[ωB97M-V//r2SCAN+rVV10] amorphous HfO2 film surface with an areal OH density of 6.7/nm², reaction O-H* + HfCp(NMe2)3 → O-Hf(C5H5)(NMe2)2* + HNMe2 (HfCp(NMe2)3 = (cyclopentadienyl)tris(dimethylamido)hafnium) at a full inhibitor layer of iodoethane (bound by EtI → C2H5* + I*; 1.7 per nm²), 1.19 nm² cell (remark: not checked against measurements; a spectator ligand has slipped on or left its metal; one patch of a glass that a learned potential made): energy change of reaction from isolated reactants to adsorbed products = -1.25 eV
[PBE0-D3(BJ)//ωB97X-D3(BJ)] gas-phase dissociative ionization e⁻ + InMe2(NSi2H6) → InMe2 + NSi2H6⁺ (rearranged) + 2 e⁻ (remark: not checked against measurements): thermochemical threshold at 0 K = 9.41 eV